DFT results

amorphous In-Zn oxide (In:Zn = 1:1), metal with a share of the trapped electrons at an O vacancy (charge 0) / r²SCAN (remark: such values missed their lab check, which had only other elements; a learned potential made the glass; some sites may ionize in a larger cell; some sites aren't minima in HSE06; some sites include a lasting rearrangement of the glass) / size of the quadrupole coupling C_Q of ¹¹⁵In (mean over 15 sites where that is In) 230 MHz / size of the quadrupole coupling C_Q of ¹¹⁵In (lowest of 15 sites where that is In) 109 MHz / size of the quadrupole coupling C_Q of ¹¹⁵In (highest of 15 sites where that is In) 321 MHz / scatter (1σ) of the size of the quadrupole coupling C_Q of ¹¹⁵In (over 15 sites where that is In) 57 MHz / size of the quadrupole coupling C_Q of ¹¹⁵In (mean over the 5 sites where it's bonded to 3 O) 281 MHz / size of the quadrupole coupling C_Q of ¹¹⁵In (mean over the 6 sites where it's bonded to 4 O) 220 MHz
amorphous InGaZnO4 of low density (5.24 g/cm³), metal atom (of those within 4 Å) whose 1s level changes most at interstitial H (charge +1) / r²SCAN (remark: such values missed their lab check, which had only other elements; a learned potential made the glass; some sites include a lasting rearrangement of the glass) / size of the quadrupole coupling C_Q of ¹¹⁵In (mean over 6 sites where that is In) 228 MHz / size of the quadrupole coupling C_Q of ¹¹⁵In (lowest of 6 sites where that is In) 147 MHz / size of the quadrupole coupling C_Q of ¹¹⁵In (highest of 6 sites where that is In) 255 MHz / scatter (1σ) of the size of the quadrupole coupling C_Q of ¹¹⁵In (over 6 sites where that is In) 40 MHz
amorphous In-Ga-Zn-O (In:Ga:Zn = 4:2:3), metal with a share of the trapped electrons at an O vacancy holding one H (charge -1; with two electrons trapped on metals) / HSE06 on r2SCAN geometries (remark: such values missed their lab check, which had only other elements; a learned potential made the glass; most sites may ionize in a larger cell; some sites include a lasting rearrangement of the glass; most sites are probably less stable than at charge +1) / size of the quadrupole coupling C_Q of ¹¹⁵In (mean over the 7 sites where it's bonded to 4 O) 250 MHz
amorphous In-Ga oxide (In:Ga = 2:1), metal with a share of the trapped electrons at interstitial H (charge -1; with two electrons trapped on metals) / LAK on r2SCAN geometries (remark: such values missed their lab check, which had only other elements; a learned potential made the glass; some sites may ionize in a larger cell; some sites aren't minima in HSE06; some sites include a lasting rearrangement of the glass; most sites are probably less stable than at charge +1) / size of the quadrupole coupling C_Q of ¹¹⁵In (mean over 11 sites where that is In) 281 MHz / size of the quadrupole coupling C_Q of ¹¹⁵In (lowest of 11 sites where that is In) 105 MHz / size of the quadrupole coupling C_Q of ¹¹⁵In (highest of 11 sites where that is In) 472 MHz / scatter (1σ) of the size of the quadrupole coupling C_Q of ¹¹⁵In (over 11 sites where that is In) 121 MHz
a-InZnO (In:Zn = 1:3), metal with a share of the trapped electrons at interstitial H (charge -1; with two electrons trapped on metals) / HSE06 on r2SCAN geometries (remark: such values missed their lab check, which had only other elements; a learned potential made the glass; most sites may ionize in a larger cell; some sites include a lasting rearrangement of the glass; most sites are probably less stable than at charge +1) / size of the quadrupole coupling C_Q of ¹¹⁵In (mean over 14 sites where that is In) 236 MHz / size of the quadrupole coupling C_Q of ¹¹⁵In (lowest of 14 sites where that is In) 126 MHz / size of the quadrupole coupling C_Q of ¹¹⁵In (highest of 14 sites where that is In) 419 MHz / scatter (1σ) of the size of the quadrupole coupling C_Q of ¹¹⁵In (over 14 sites where that is In) 90 MHz / size of the quadrupole coupling C_Q of ¹¹⁵In (mean over the 4 sites where it's bonded to 3 O) 329 MHz / size of the quadrupole coupling C_Q of ¹¹⁵In (mean over the 8 sites where it's bonded to 4 O) 209 MHz
amorphous In-Ga-Zn-O (In:Ga:Zn = 3:2:1), nearest metal to an H on metal at an O vacancy holding one H (charge -1; with two electrons trapped on metals) / HSE06 on r2SCAN geometries (remark: such values missed their lab check, which had only other elements; a learned potential made the glass; most sites may ionize in a larger cell; some sites include a lasting rearrangement of the glass; most sites are probably less stable than at charge +1) / size of the quadrupole coupling C_Q of ¹¹⁵In (mean over 4 sites where that is In) 253 MHz / size of the quadrupole coupling C_Q of ¹¹⁵In (lowest of 4 sites where that is In) 117 MHz / size of the quadrupole coupling C_Q of ¹¹⁵In (highest of 4 sites where that is In) 394 MHz / scatter (1σ) of the size of the quadrupole coupling C_Q of ¹¹⁵In (over 4 sites where that is In) 131 MHz
amorphous In-Ga-Zn-O (In:Ga:Zn = 3:1:1), metal atom (of those within 4 Å) whose 1s level changes most at an O vacancy (charge +2) / r²SCAN (remark: such values missed their lab check, which had only other elements; a learned potential made the glass; some sites aren't minima in HSE06; some sites include a lasting rearrangement of the glass) / size of the quadrupole coupling C_Q of ¹¹⁵In (mean over 10 sites where that is In) 300 MHz / size of the quadrupole coupling C_Q of ¹¹⁵In (lowest of 10 sites where that is In) 117 MHz / size of the quadrupole coupling C_Q of ¹¹⁵In (highest of 10 sites where that is In) 645 MHz / scatter (1σ) of the size of the quadrupole coupling C_Q of ¹¹⁵In (over 10 sites where that is In) 147 MHz / size of the quadrupole coupling C_Q of ¹¹⁵In (mean over the 3 sites where it's bonded to 4 O) 409 MHz / size of the quadrupole coupling C_Q of ¹¹⁵In (mean over the 7 sites where it's bonded to 5 O) 253 MHz
amorphous In-Ga-Zn-O (In:Ga:Zn = 1:3:2), metal with a share of the trapped electrons at an O vacancy (charge 0) / LAK on r2SCAN geometries (remark: such values missed their lab check, which had only other elements; a learned potential made the glass) / size of the quadrupole coupling C_Q of ¹¹⁵In (mean over 7 sites where that is In) 286 MHz / size of the quadrupole coupling C_Q of ¹¹⁵In (lowest of 7 sites where that is In) 172 MHz / size of the quadrupole coupling C_Q of ¹¹⁵In (highest of 7 sites where that is In) 389 MHz / scatter (1σ) of the size of the quadrupole coupling C_Q of ¹¹⁵In (over 7 sites where that is In) 76 MHz
amorphous In-Ga-Zn oxide (In:Ga:Zn = 1:1:2), nearest metal to an H on metal at an O vacancy holding two H (charge 0) / LAK on r2SCAN geometries (remark: such values missed their lab check, which had only other elements; a learned potential made the glass; some sites include a lasting rearrangement of the glass) / size of the quadrupole coupling C_Q of ¹¹⁵In (mean over 5 sites where that is In) 318 MHz / size of the quadrupole coupling C_Q of ¹¹⁵In (lowest of 5 sites where that is In) 188 MHz / size of the quadrupole coupling C_Q of ¹¹⁵In (highest of 5 sites where that is In) 442 MHz / scatter (1σ) of the size of the quadrupole coupling C_Q of ¹¹⁵In (over 5 sites where that is In) 94 MHz
amorphous In-Ga-Zn oxide (In:Ga:Zn = 3:1:2), nearest metal to an H on metal at an O vacancy holding two H (charge 0) / HSE06 on r2SCAN geometries (remark: such values missed their lab check, which had only other elements; a learned potential made the glass; some sites include a lasting rearrangement of the glass) / size of the quadrupole coupling C_Q of ¹¹⁵In (mean over 5 sites where that is In) 200 MHz / size of the quadrupole coupling C_Q of ¹¹⁵In (lowest of 5 sites where that is In) 111 MHz / size of the quadrupole coupling C_Q of ¹¹⁵In (highest of 5 sites where that is In) 295 MHz / scatter (1σ) of the size of the quadrupole coupling C_Q of ¹¹⁵In (over 5 sites where that is In) 71 MHz
amorphous In-Ga-Zn oxide (In:Ga:Zn = 2:1:1), nearest metal to an H on metal at an O vacancy holding one H (charge -1; with two electrons trapped on metals) / r²SCAN (remark: such values missed their lab check, which had only other elements; a learned potential made the glass; most sites may ionize in a larger cell; some sites include a lasting rearrangement of the glass; most sites are probably less stable than at charge +1) / size of the quadrupole coupling C_Q of ¹¹⁵In (mean over 4 sites where that is In) 314 MHz / size of the quadrupole coupling C_Q of ¹¹⁵In (lowest of 4 sites where that is In) 155 MHz / size of the quadrupole coupling C_Q of ¹¹⁵In (highest of 4 sites where that is In) 416 MHz / scatter (1σ) of the size of the quadrupole coupling C_Q of ¹¹⁵In (over 4 sites where that is In) 121 MHz
amorphous In-Ga-Zn-O (In:Ga:Zn = 5:1:3), metal with a share of the trapped electrons at an O vacancy holding one H (charge -1; with two electrons trapped on metals) / HSE06 on r2SCAN geometries (remark: such values missed their lab check, which had only other elements; a learned potential made the glass; most sites may ionize in a larger cell; most sites are probably less stable than at charge +1) / size of the quadrupole coupling C_Q of ¹¹⁵In (mean over 10 sites where that is In) 276 MHz / size of the quadrupole coupling C_Q of ¹¹⁵In (lowest of 10 sites where that is In) 88 MHz / size of the quadrupole coupling C_Q of ¹¹⁵In (highest of 10 sites where that is In) 443 MHz / scatter (1σ) of the size of the quadrupole coupling C_Q of ¹¹⁵In (over 10 sites where that is In) 118 MHz / size of the quadrupole coupling C_Q of ¹¹⁵In (mean over the 3 sites where it's bonded to 4 O) 244 MHz / size of the quadrupole coupling C_Q of ¹¹⁵In (mean over the 4 sites where it's bonded to 5 O) 191 MHz